First-principles data

| Crystal | Symmetry | Case | Functional | Remark | Result |
|---|---|---|---|---|---|
| dissociation of adsorbed AlCl3F into AlCl2F* and Cl* on Al-terminated ZrAl3(110) (D0₂₃ structure) | - | - | r²SCAN+rVV10//rev-vdW-DF2 | this method puts whole depositions too far uphill | energy of reaction with all species adsorbed separately -0.47 eV |
| one Ir atom on free-standing monolayer h-BN with a four-atom hole (one N and its three neighbours) whose 6 rim atoms each carry one H | - | - | RPBE on r²SCAN+rVV10 geometries | not checked against measurements | permeation barrier across the sheet, referenced to the landing site 0.34 eV |
| vanadium | Im-3m | F interstitial migration | PBEsol + harmonic transition-state theory on rescaled r²SCAN geometries and vibrations | not checked against measurements; run without spin, though r2SCAN would give the crystal moments | base-10 logarithm of the diffusivity D (m²/s) at 100 °C -16.1; base-10 logarithm of the diffusivity D (m²/s) at 400 °C -12.1; base-10 logarithm of the diffusivity D (m²/s) at 800 °C -10.3; diffusion activation energy Q (from the slope of the Arrhenius plot at 400 °C) 0.67 eV; log₁₀ of the diffusivity prefactor in m²/s at 400 °C -7.1 |
| reaction Ru(CH3)Cp(CO)* → Ru(CH3)(Cp)* + CO* on Ru(0001) | - | - | harmonic transition-state theory on rev-vdW-DF2 | this method missed its lab check on barriers; an adsorbate's ring lies on the surface, and has nearly left its metal | log10 of the site-normalized backward rate constant in s⁻¹ at unit coverages, 300 °C 6.4 |